{"formula": "amorphous SiO₂ with 4.1 OH/nm²", "case": "acetylacetone (enol) adsorbed, slab cell with a surface area of 1.45 nm²", "xc": "rev-vdW-DF2//r2SCAN+rVV10", "remark": "not checked against measurements; one patch of a glass that a learned potential made; the slab has a lower form", "non-dissociative adsorption energy (negative if bound) [eV]": -1.07}
{"formula": "amorphous Al2O3 with 7.2 OH per nm²", "case": "MoO2Cl2 adsorbed on a full inhibitor layer of pyrrole (bound by pyrrole + OH* → C4H4N* + H2O; 2.7 per nm²), 1.11 nm² cell", "xc": "r2SCAN+rVV10", "remark": "not checked against measurements; one patch of a glass that a learned potential made; the slab has a lower form", "non-dissociative adsorption energy (negative if bound) [eV]": -1.06}